Computed values

AlCa₃P₃ (space group Cmce, orthorhombic) / r²SCAN / rms vibrational amplitude of Ca in the a direction at 298 K 0.104 Å / rms vibrational amplitude of Ca in the b direction at 298 K 0.111 Å / 298 K rms displacement ⟨u_c²⟩^(1/2) of calcium atoms 0.100 Å / rms vibrational amplitude of Al in the a direction at 298 K 0.089 Å / rms vibrational amplitude of Al in the b direction at 298 K 0.087 Å / 298 K rms displacement ⟨u_c²⟩^(1/2) of aluminum atoms 0.091 Å
Cu₃PS₂Se₂ (space group Pmn2₁, orthorhombic), free carriers (electrons) / r²SCAN+SOC (remark: The undoped crystal's own electrons and holes change the coefficient by 10 μV/K or more up to 10¹⁹ per cm³ at 900 K, and the second set's often at heavier doping and lower temperature too. Those values hang on the gap, and on giving electrons and holes the same relaxation time. r2SCAN usually makes a gap too narrow. HSE06 gives these bands a gap of 1.56 eV) / 900 K Seebeck coefficient when doped to 1e+18 carriers per cubic centimeter -278 μV K⁻¹ / 900 K Seebeck coefficient when doped to 1e+19 carriers per cubic centimeter -491 μV K⁻¹ / 900 K Seebeck coefficient when doped to 1e+20 carriers per cubic centimeter -319 μV K⁻¹ / 900 K Seebeck coefficient when doped to 1e+21 carriers per cubic centimeter -141 μV K⁻¹
Ag₂GeSiTe₄ (space group Fmm2, orthorhombic) / HSE06+SOC / relaxation-time-normalized electrical conductivity of the undoped crystal at room temperature 0.00034 ×10¹⁸ per Ω m s / relaxation-time-normalized electrical conductivity of the undoped crystal at 600 K 0.054 ×10¹⁸ per Ω m s / relaxation-time-normalized electrical conductivity of the undoped crystal at 900 K 0.40 ×10¹⁸ per Ω m s
CeSSe₂ (space group P2₁/m, monoclinic), at 600 K / r²SCAN+rVV10 / frequency below which phonons contribute 50% of κL in 100 nm grains 42 cm⁻¹ / frequency below which phonons contribute 90% of κL in 100 nm grains 137 cm⁻¹